Simulation summary

Cs3BiTeO6 (#160) | HSE06 with spin-orbit coupling | proportion of conduction band edge spin polarization along one axis, HSE06 hybrid functional: 50 % | conduction-band-edge spin splitting calculated with HSE06: 406 meV | HSE06+SOC band gap: 2.61 eV | HSE06 spin splitting at the valence band maximum: 0.000 meV | HSE06 conduction-band-edge Rashba constant: 1.45 eV Å | VBM Rashba splitting coefficient calculated with HSE06: 0.02 eV Å